Calculated properties

* strontium and tantalum co-doped Hf₀.₅Zr₀.₅O₂, antipolar orthorhombic phase (Pbca), at 6.25% and 12.5% of cation sites, respectively, fully relaxed Hf₁₃Zr₁₃Ta₄Sr₂O₆₄ supercell, one special quasi-random structure: LDA (remark: not checked against measurements) ΔE relative to the polar Pca2_1 phase -15.3 meV per formula unit